r2SCAN run on Gd5Ag2Au8In5 (I4/mmm) finished: magnetization M = 1.08 μ_B/atom